DFT results

When Hf2CSb [P63/mmc] is calculated with r2SCAN+rVV10, the formation energy per atom is -0.86 eV atom⁻¹. We ran DFT (r2SCAN) on monoclinic lanthanum stannate [No. 14] (gap: HSE06, wavelength: 589, thickness: 500) and found that its calculated Kane energy EP of the lowest direct interband transition is 0.00 eV. We ran r2SCAN+rVV10 on trigonal MgBe2P2 [No. 164] and found that its formation energy per atom is -0.58 eV atom⁻¹. When orthorhombic Ho4BS3 [No. 65] is calculated with DFT (r2SCAN) (remark: 4f moments left out), the magnetic moment per atom is 0.00 μB per atom. We ran DD-r2SCANH with spin-orbit coupling on tetragonal thallium indium ditelluride and found that its excess of the smallest direct bandgap over the fundamental bandgap at the DD-r2SCANH level is 0.00 eV. We ran hybrid DFT (HSE06) on Ca6SeS5 [C2/m] and found that its formation energy per atom is -2.30 eV atom⁻¹. We ran DFT (r2SCAN) on α-Sr2CrO4 [No. 139] and found that its D_calc is 5.38 g/cm^3, its signed distance to the hull of all other phases (positive above) is -8 meV atom⁻¹, its cohesive energy is 5.44 eV atom⁻¹ and its DOS at EF is 0.22 per eV per atom. We ran DFT (r2SCAN) on monoclinic gadolinium niobate [No. 15] and found that its shear modulus μ is 59 GPa and its Young's modulus is 156 GPa. We ran DFT (r2SCAN) on the (10-10) facet of trigonal NdSiBO5 [No. 144] and found that its surface energy γ is 1.16 J m-2. We ran DFT (r2SCAN) on rhombohedral Sr3Cr2S6 [No. 167] and found that its phonon MFP at 50% of cumulative κL at 300 K from the Boltzmann transport equation with r2SCAN is 19.6 nm and its relative weight of four-phonon processes in the scattering of heat-conducting phonons at 300 K (r2SCAN Boltzmann transport) is 5.4 %. We ran DFT (r2SCAN) on the (2-1-13) facet of Chevrel-phase Mo3Te4 and found that its surface energy γ is 0.36 J m-2. When InGa2Te3 [C2/m] is calculated with DFT (r2SCAN), the mean atomic volume is 34.1 Å³ per atom. We ran TASK on hexagonal KSnAs [No. 186] and found that its calculated smallest vertical gap minus fundamental gap at the TASK level is 0.00 eV. We ran Boltzmann equation in PET-MAD, on a structure that the potential relaxed and DFT didn't on chalcopyrite cadmium silicon arsenide (temperature: 300) and found that its orientationally averaged κph at T = 300 K from the BTE with MLIP force constants is 8.66 W/(m·K), its BTE-calculated κ_latt in the direction of easiest heat flow at 300 K (ML interatomic potential) is 8.84 W/(m·K), its lattice contribution to the thermal conductivity at 300 K, minimized over direction (Boltzmann equation, ML interatomic potential) is 8.29 W/(m·K), its ratio of largest to smallest principal lattice thermal conductivity at 300 K from the phonon Boltzmann equation with a machine-learnt potential is 1.07, its MLIP-BTE average κ_lat at 300 K with no isotope scattering is 8.79 W/(m·K) and its mean frequency-normalised phonon linewidth at 300 K from MLIP-based Boltzmann transport is 0.90 %. When monoclinic mercurous nitrite [No. 14] is calculated with r2SCAN+D4, the D_calc is 6.15 g/cm^3 and the signed distance to the hull of all other phases (positive above) is 145 meV atom⁻¹. We ran r2SCAN, from the Fermi surface on BaSrZrNbO6 [F-43m] and found that its ⟨ωp⟩ is 3.46 eV. When orthorhombic Ag2GeSeS2 [No. 36] is calculated with DFT (r2SCAN), the D_calc is 5.07 g/cm^3, the signed distance to the hull of all other phases (positive above) is 7 meV atom⁻¹ and the cohesive energy is 3.28 eV atom⁻¹. When orthorhombic nickel(II) sulfate [No. 63] is calculated with r2SCAN+U with the gap of HSE06, with independent particles, the film extinction coefficient at 193 nm is 0.35 and the Re(ñ) of the film at 193 nm is 1.83. When epsilon-InSe [P-6m2] is calculated with AMSET without the carriers' screening of phonons (r2SCAN's bands fitted to HSE06's, with spin-orbit coupling), the Fröhlich scattering fraction for electrons in the impurity-free crystal at 600 K is 95 %, the AMSET peak σS² along the most favourable axis divided by σS² along the least favourable axis at equal n-type doping and 600 K is 1.1, the peak n-type thermoelectric power factor S²σ at 600 K along the most favorable axis, from AMSET is 5.8 μW/(cm K²), the σ (AMSET, ne = 10¹⁹ cm⁻³, T = 600 K) is 237 S/cm and the μn from AMSET at 600 K and 10¹⁹ electrons/cm³ is 148 cm2/V·s. We ran Boltzmann equation in r2SCAN on orthorhombic Mg3TeSe2 [No. 36] (temperature: 300) and found that its κl,avg (300 K, phonon BTE, r2SCAN) is 9.57 W/(m·K), its lowest directional κL at 300 K (r2SCAN) is 8.50 W/(m·K), its r2SCAN Boltzmann-transport lattice thermal conductivity anisotropy (highest/lowest direction) at 300 K is 1.29, its mean relative phonon linewidth at 300 K (BTE, r2SCAN) is 0.77 % and its fractional contribution of intermode tunnelling to κph at T = 300 K from the phonon Boltzmann equation in r2SCAN is 1.02 %. When the (11-26) facet of rhombohedral Cd5Te4S [No. 160] is calculated with r2SCAN+rVV10, the surface energy γ is 0.50 J m-2. We ran r2SCAN+rVV10 on orthorhombic germanium monosulfide [No. 36] (remark: with a line 81% as strong at 277 cm⁻¹) and found that its position of the strongest infrared absorption line is 225 cm^-1. We ran DFT (LDA) on UNi4Al [F-43m] and found that its shear modulus μ is 70 GPa and its Young's modulus is 188 GPa. We ran revTPSS on monoclinic manganese tetraboride [No. 14] and found that its magnetic moment per atom is 0.00 μB per atom. We ran DFT (r2SCAN) on the (111) facet of orthorhombic germania [No. 43] and found that its surface energy γ is 0.60 J m-2. We ran DFT (r2SCAN) on rhombohedral Ba3Cr2Se6 [No. 167] (remark: with a gain too small to trust) and found that its spin-spiral rotation angle per unit length is 271 ° per nm, its spin-spiral wavelength λ is 13 Å and its canting angle from collinear alignment of the spin spiral's closest spins that rotate relative to each other is 60 °. We ran r2SCAN+U on the (100) surface of Ca2W3O8 [Cm] (remark: perhaps lowered by a distortion) and found that its surface energy γ is 1.01 J m-2. We ran G0W0@r2SCAN on D024 TiPd3 [P63/mmc] and found that its G0W0 electron lifetime at 2 eV is 2.86 fs, its inelastic mean free path (IMFP) of 2 eV electrons from G₀W₀ is 1.2 nm, its inelastic mean free path (IMFP) of 5 eV electrons from G₀W₀ is 1.1 nm, its quasihole lifetime at 2 eV from one-shot GW is 11.8 fs and its inelastic scattering length of holes at 2 eV in the G0W0 approximation is 2.6 nm. When the (013) facet of orthorhombic Na3Cd2In9 [No. 71] is calculated with r2SCAN+rVV10, the surface energy γ is 0.62 J m-2. We ran DFT (PBEsol) on Fe2P-type Pd2Ge (wavelength: 555, thickness: 200) and found that its smallest principal value of ħω_p is 4.38 eV, its intermediate-to-maximum principal plasma frequency ratio is 0.81, its reflectance at 555 nm is 59 %, its Q_LSP (−ε′/ε″) at 555 nm is 0.16, its CIE L* is 81.1 and its red–green coordinate a* is -3. We ran DFT (r2SCAN) on the (100) facet of monoclinic Mn5Fe2 [No. 15] and found that its surface energy γ is 1.92 J m-2. We ran r2SCAN+rVV10 on monoclinic GeBr2F2 [No. 15] and found that its mean atomic volume is 24.0 Å³ per atom.